DFT-LDA predicts that wurtzite MnTe (P63mc) (remark: not the ground state) has a net magnetic moment of 2.45 μB per atom.
r2SCAN+rVV10 gives a (001)-oriented Ni2Cu surface (C2/c) (8.1 Å film) a net magnetic moment of 0.45 μB per atom.
DFT (PBEsol) gives a (11-20)-oriented Ti4Co3Pd surface (R-3m) (6.3 Å film) a net magnetic moment of 0.00 μB per atom.
DFT (PBEsol) predicts that a (001) film of FeNi2 (about 9 Å thick) has a net magnetic moment of 1.37 μB per atom.
HSE06 hybrid DFT predicts that Sc2Co3In (P63/mmc) (remark: doubtful: it relaxed to a cell whose proportions differ from the given one's by over 8%) has a net magnetic moment of 0.66 μB per atom.
DFT (PBEsol) predicts that a (101)-oriented Mn2Co4Ga2C surface (I4/mmm) (16.8 Å film) has a net magnetic moment of 0.89 μB per atom.
r2SCAN meta-GGA predicts that a (001) slab of NiCu (about 12 Å thick, with Ag for the outermost Cu) has a net magnetic moment of 0.18 μB per atom.
PBEsol+SOC predicts that the (101) surface of SmCo2Si2 (I4/mmm) (3.6 Å film) (remark: doubtful) has a net magnetic moment of 1.12 μB per atom.
DFT (PBEsol) predicts that PdNi5 (P-3m1) has a net magnetic moment of 0.58 μB per atom.
WC gives NaLiTiCrSe4 (P2/m) a net magnetic moment of 0.50 μB per atom.
DFT (PBEsol) predicts that the (11-20) surface of Tl2MnSnCl6 (R-3) (7.4 Å film) (remark: not the ground state) has a net magnetic moment of 0.50 μB per atom.
r2SCAN meta-GGA gives a (010)-oriented Ru2Co3Ni2 surface (Cm) (7.1 Å film) a net magnetic moment of 1.53 μB per atom.
HISS predicts that HfIrCoAl (I-4m2) has a net magnetic moment of 0.25 μB per atom.
HSE06+D3 predicts that an atomically thin sheet of VOF2 (Imm2) (1 layer) has a net magnetic moment of 0.25 μB per atom.
DFT (PBEsol) gives CrIr3 (Pm-3m) a net magnetic moment of 0.28 μB per atom.
r2SCAN meta-GGA gives a (001)-oriented TaV2N surface (C2/m) (11.3 Å film) (remark: doubtful) a net magnetic moment of 0.27 μB per atom.
r2SCAN meta-GGA gives a (101)-oriented Fe2Co4CGe2 surface (I4/mmm) (4.1 Å film) a net magnetic moment of 1.13 μB per atom.
MS1 gives a (001)-oriented Ce2Br5 surface (P21/m) (13.4 Å film) a net magnetic moment of 0.43 μB per atom.
r2SCAN meta-GGA gives a (100)-oriented ScCo4Sb2 surface (P42/mnm) (10.9 Å film) a net magnetic moment of 0.95 μB per atom.
TASK gives the (010) surface of MoCr (Cmmm) (6.4 Å film) (remark: doubtful) a net magnetic moment of 0.42 μB per atom.
r2SCAN+rVV10 gives RbCrCl3 (C2/c) (remark: not the ground state) a net magnetic moment of 0.80 μB per atom.
r2SCAN+rVV10 predicts that Ca2V3O8 (C2/m) has a net magnetic moment of 0.23 μB per atom.
DFT (PBEsol) gives a (110)-oriented Ti3Co2Cu surface (P4/mmm) (8.3 Å film) a net magnetic moment of 0.05 μB per atom.
MS-B86bl predicts that DyCuSb2 (P4/nmm) has a net magnetic moment of 1.17 μB per atom.